First-principles data

Q: What does r²SCAN give for a Ga atom (bonded to 4 O; 3.60 Å from the defect) at an O vacancy (charge +2; the missing O was bonded to 2 In and 1 Zn; nearest metals In at 2.0 Å, In at 2.1 Å, Zn at 2.8 Å, Zn at 3.5 Å and Ga at 3.6 Å) in amorphous InGaZnO4 (remark: not checked against measurements; a learned potential made the glass; includes a lasting rearrangement of the glass; without the cell's charged background, about 0.2 eV higher per unit of positive charge; with the core hole its sign may differ)?
A: The Ga 1s binding energy shift in the initial-state approximation, relative to the Ga mean in the pristine film is 0.10 eV and the initial-state Ga 1s core-level binding energy shift relative to the same atom in the defect-free structure is 0.18 eV.